Calculated properties

Task: estimate the r2SCAN+rVV10 result for the reaction O-H* + O-Ni(acac)* → (O)2Ni* + Hacac (later ligand exchange; following O-H* + Ni(acac)2 → O-Ni(acac)* + Hacac; the grafted Ni is bonded to one O, one OH and one Si of the surface) on amorphous SiO2 with 4.1 OH/nm² (periodic surface cell, 1.45 nm²) (remark: this method missed its lab check on barriers; a second program differs on some of this step's energies; a spin crossing wasn't calculated; a structure isn't fully relaxed; one patch of a glass that a learned potential made).
Answer: activation barrier 0.84 eV and reverse barrier (from the adsorbed products) 0.05 eV

Q: What does LDA give for rock salt GaN with Zn on 25% of the cation sites and Ge on 25% of the cation sites (stress-free, one quasi-random Ga24Zn12Ge12N48 cell) (remark: the same calculation in r2SCAN+rVV10 missed its lab check)?
A: The energy relative to the wurtzite phase is 745.1 meV per formula unit.

Q: What does HSE06 give for interstitial H in amorphous In-Hf-Zn oxide (In:Hf:Zn = 3:1:2) (145-atom sample no. 3, Fermi level at the conduction band minimum, against ½H2) (remark: a learned potential made the glass; not checked against measurements)?
A: The formation energy at the most stable site (charge +1) is -0.94 eV and the formation energy at the most stable site (charge -1, counting only the hydride at -1) is 0.41 eV.

Q: What does r2SCAN+rVV10//rev-vdW-DF2 give for the elementary step acac* + CH3CH2OH* -> Hacac* + CH3CH2O* on the Pt(111) surface (Hacac: acetylacetone (enol), acac: acetylacetonate) (remark: the same calculation in rev-vdW-DF2 missed its lab check)?
A: The activation barrier from the separately adsorbed reactants is 0.26 eV.

Q: What does r²SCAN give for an O atom (bonded to 1 Ga and 2 Zn; 3.75 Å from the defect) at an O vacancy (charge +2; the missing O was bonded to 2 Ga and 1 Zn; nearest metals Zn at 2.0 Å, Ga at 2.4 Å, Ga at 3.0 Å, Zn at 3.5 Å and In at 3.6 Å) in amorphous multicomponent oxide with In, Ga and Zn cations in a mole ratio of 1:4:1 (remark: not checked against measurements; a learned potential made the glass; without the cell's charged background, about 0.2 eV higher per unit of positive charge; with the core hole its sign may differ)?
A: The initial-state O 1s binding-energy shift (relative to its element's mean in the defect-free film) is -0.32 eV and the initial-state O 1s binding-energy shift (relative to the same atom without the defect) is 0.33 eV.

Task: estimate the r2SCAN+rVV10 result for a lone P ad-atom directly on MgO(100), with no layer in between.
Answer: distance to the nearest O atom (at its lowest site) 1.77 Å, height above the clean surface's outermost atom (at its lowest site) 1.78 Å, Bader charge (at its lowest site) -0.16 e and magnitude of its Hirshfeld spin moment (at its lowest site) 0.71 μB

Task: estimate the PBEsol result for single-layer α-In2Se3-structured Al2SeTe2 with atomic planes Se/Al/Te/Al/Te from the bottom up (the polar form is the one with its fourfold metal below, in a form with sixfold metals and the middle anion off-centre, on the polar form's lattice) (remark: not checked against measurements; rough, as the gap is nearly or fully closed; the gap closes away from the polar form, so it's sensitive to the k-mesh).
Answer: energy relative to the polar form -3.82 meV per 5-atom cell

Q: What does r2SCAN-D4//ωB97X-D3(BJ) give for the homogeneous gas reaction in which Hf(CH3O)4 and Zn(C2H5)2 swap ligands to yield Hf(C2H5)(CH3O)3 and Zn(C2H5)(CH3O) (remark: not checked against measurements)?
A: The reaction enthalpy at 298 K is 103.9 kJ/mol.

Q: What does rev-vdW-DF2//r2SCAN+rVV10 give for Ru(EtCp)2 adsorbed on fluorinated rutile SnO2(110), with 4.7 terminal F and 4.7 bridging F per nm² (0.78 intact molecules per nm²) (remark: not checked against measurements; the gap nearly closes, so it's sensitive to the cell and method; depends on the slab's thickness)?
A: The adsorption energy (negative if bound) is -1.91 eV.

Task: estimate the DD-PBE0 on HSE06 geometries result for the complex formed by As replacing Si and Sc replacing Si in 4H-silicon carbide (4H polytype, charge +1, spin 1/2, on the hexagonal site of Si and the quasi-cubic site of Si, about Cs symmetry, nucleus: Si with 4 C at 1.87 to 1.89 Å, 4.5 Å from the atom with the most spin, mean of 2 alike) (remark: the isotropic part lacks core polarization).
Answer: isotropic ²⁹Si hyperfine coupling a -5.45 MHz and axial ²⁹Si hyperfine coupling b (A∥ = a + 2b) -2.58 MHz

Q: What does rev-vdW-DF2 give for Al(CH₃CH(CH₂)CH₃)2(2,4-pentanedionate) adsorbed on a (110)-oriented RuAl substrate with a mixed Al/Ru terminating layer (acac: acetylacetonate) (remark: this method missed its lab check)?
A: The adsorption energy (negative if bound) is -2.47 eV and the formation energy (against Al(s), CH4(g), H2O(g) and H2(g)) is 6.07 eV.

Task: estimate the HSE06 result for Rh replacing Ge in rutile germania (P4_2/mnm, tetragonal).
Answer: zero phonon line (hole capture at charge -1) 1.92 eV, relaxation energy (hole capture at charge -1) 0.71 eV, mean phonon energy (hole capture at charge -1) 90 meV, lower bound on the Huang Rhys factor (hole capture at charge -1) 7.9, classical barrier to nonradiative capture (hole capture at charge -1) 0.53 eV and emission peak if radiative (hole capture at charge -1) 1.22 eV